Calculated properties

ordered BaNCSI0.5Cl0.5 (Pm)
functional: PBEsol
average distance d_avg from Cl to the 4 nearest atoms: 3.228 Å
average distance d_avg from I to the 4 nearest atoms: 3.386 Å